{"compound": "zinc blende SiGe", "space_group": "F-43m, No. 216", "system": "substitutional vanadium impurity at the Si site, an ordered alloy, charge -1, spin 1, about Td symmetry, nucleus: V with 4 Ge at 2.47 Å, part of the defect and with the most spin", "method": "PBEsol on HSE06 geometries", "remark": "transition-metal guests' couplings missed their lab check; the orbital term is left out, and may be large", "isotropic ⁵¹V hyperfine coupling constant [MHz]": -32.5, "dipolar ⁵¹V hyperfine coupling T (A∥ = a_iso + 2T) [MHz]": 0.00}
{"compound": "diamond-cubic Ge", "space_group": "Fd-3m", "system": "interstitial vanadium (V, which isn't a vacancy), at the measured lattice, charge +1, spin 2, about Td symmetry, nucleus: V with 10 Ge at 2.57 to 2.87 Å, part of the defect and with the most spin", "method": "PBEsol on HSE06 geometries", "remark": "transition-metal guests' couplings missed their lab check; not a gapped ground state in this method; the orbital term is left out, and may be large", "isotropic ⁵¹V hyperfine coupling constant [MHz]": -41.9, "dipolar ⁵¹V hyperfine coupling T (A∥ = a_iso + 2T) [MHz]": 0.00}